Simulation summary

When Li4HfS4 (No. 121) is calculated with PBEsol+SOC, the ΘD (elastic) is 260.2 K. When MgTi2Ta (Cmmm) is calculated with PBEsol+DMFT, the largest long-lived d-shell local moment in the paramagnetic state is 0.293 μB, the maximum equal-time d-shell moment is 1.707 μB and the quasiparticle mass enhancement is 1.220.